triclinic Al$_4$B$_4$P$_2$Sb$_5$As (P1); GGA-PBEsol (remark: doubtful: it relaxed to a cell whose proportions differ from the given one's by over 8%); Al$_2$B$_2$PAs$_3$–Al$_2$B$_2$PSb$_3$ mixing energy (Cm endmembers as reference): 37.15 meV per atom